Computed values

According to DD-r²SCAN, an oxygen divacancy (V_O–V_O) in monoclinic HfO₂ (3-fold Hf-coordinated O site (mean distance 2.08 Å) and 3-fold Hf-coordinated O site (mean distance 2.08 Å), total magnetic moment 1 μB for q = +3 and 0 μB for q = +2) (remark: the pair isn't bound at some charges; the host also self-traps holes; such values missed their lab check) has a 0 K emission peak width (FWHM) for capture of a VBM hole by the +2 charge state of 0.43 eV. At the r2SCAN meta-GGA level, a substitutional germanium impurity at the cadmium site (Ge_Cd) in CdTe (net spin moment: 0 μB for charge +2, 1 μB for charge +1) (remark: such values missed their lab check) shows a PL band width W(0 K) for electron capture by the +2 state of 0.17 eV. According to r2SCAN meta-GGA, a substitutional gold impurity at the zirconium site (Au_Zr) in monoclinic ZrO₂ (P2₁/c) (net spin moment: 0 μB for charge -1, 1 μB for charge -2) (remark: the host also self-traps holes; such values missed their lab check) has a 0 K emission peak width (FWHM) for capture of a VBM hole by the -2 charge state of 0.55 eV. At the DD-r²SCAN level, P on N's site next to a vacancy of N in wurtzite GaN (P63mc) (net spin 0 μB at charge +3 and 1 μB at charge +2) (remark: one charge is never the lowest (negative U); such values missed their lab check) shows a PL band width W(0 K) for electron capture by the +3 state of 0.40 eV. At the r2SCAN meta-GGA level, a silicon–vacancy defect pair (Si_Hf–V_O) in HfZrO₄ (Pc) (at an O site coordinated by 2 Hf and 1 Zr (mean distance 2.11 Å), magnetic moment 1 μB in charge state +1 and 0 μB in charge state 0, metastable configuration in charge state +1) (remark: it has rearranged away from the named sites; one charge is never the lowest (negative U); such values missed their lab check) shows a PL band width W(0 K) for electron capture by the +1 state of 0.54 eV. At the HSE06 hybrid DFT level, a magnesium–titanium defect pair (Mg_Si–Ti_Si) in 4H-SiC (on a hexagonal Si lattice site and a quasi-cubic Si lattice site, respectively, total spin moment 3 μB in the +1 charge state and 2 μB in the 0 charge state) (remark: the spin is unsure; the pair isn't bound at some charges; such values missed their lab check) shows a PL band width W(0 K) for electron capture by the +1 state of 0.31 eV. According to HSE06 hybrid DFT, cadmium at a substitutional site (Cd_Si) in Si (net spin moment: 1 μB for charge -1, 0 μB for charge -2) (remark: such values missed their lab check) has a PL band width W(0 K) for electron capture by the -1 state of 0.13 eV. At the DD-r²SCAN level, the molybdenum interstitial (Moᵢ) in corundum (Al₂O₃) (net spin moment: 1 μB for charge +5, 2 μB for charge +4) (remark: the same atoms are lower as another defect; an unsure charge correction; such values missed their lab check) shows a PL band width W(0 K) for electron capture by the +5 state of 0.77 eV. At the r2SCAN meta-GGA level, a titanium–vacancy defect pair (Ti_Si–V_N) in beta-Si₃N₄ (P6₃/m) (3-coordinate N site, mean N–Si bond length 1.74 Å, spin-only moments 1 μB (charge -2) and 2 μB (charge -3)) (remark: the spin is unsure; such values missed their lab check) shows a 0 K emission peak width (FWHM) for capture of a VBM hole by the -3 charge state of 0.53 eV.